compound, space group, system, functional, remark, result
SnGe2Pb2, "Cm, No. 8", -, GGA-PBEsol, without LO-TO splitting, top zone-centre optical mode 238 1/cm
BaSrCuAg, "F-43m, No. 216", on the lattice of BaSrPdAg, GGA-PBEsol, -, resistivity ρ at 300 K 27.8 micro-ohm cm
FeSn4, "I4/mmm, No. 139", -, r²SCAN, -, v_t (polycrystal) 2.558 km/s; Debye temperature (elastic) 297.4 K
chalcopyrite CuBSe2, "I-42d, No. 122", -3% uniaxial strain along [001], WC, -, "theoretical direct gap E_g,dir 1.175 eV"
CsKRbIrH6, F-43m, -, MS1, -, atomic volume 17.1 Å³ per atom
W3Pt6CoCu2, Cmmm, -, GGA-PBEsol, -, mixing energy relative to WPt2Cu and WPt2Co in the P4/mmm structure 21.45 meV atom⁻¹; Poisson's ratio ν_H in the Hill approximation 0.299; polycrystalline longitudinal sound velocity 4.765 km/s; v_t (polycrystal) 2.550 km/s; Debye temperature (elastic) 350.6 K
Ca2CdC3N6, "C2/m, No. 12", -, GGA-PBEsol, doubtful: it relaxed to a cell whose proportions differ from the given one's by over 8%, v_t (polycrystal) 2.546 km/s; Debye temperature (elastic) 356.4 K
ZrRu3Si2, "P6/mmm, No. 191", -, RPA@r²SCAN, doubtful: it includes the strain energy of another functional's geometry, heat of formation -0.50 eV per atom
Ta3Mn, "Cmmm, No. 65", -, HSE, -, theoretical band gap 0.00 eV
Ag5Pb, R32, -, r²SCAN, -, lowest Γ-point phonon frequency excluding acoustic modes (imaginary reported as negative) 47.78 1/cm
Zr2NbCN, "C2, No. 5", -, HSE, -, atomic volume 13.9 Å³ per atom
InAl4PAs4, "R3m, No. 160", +2% biaxial strain in the (0001) plane, r²SCAN, -, atomic volume 24.1 Å³ per atom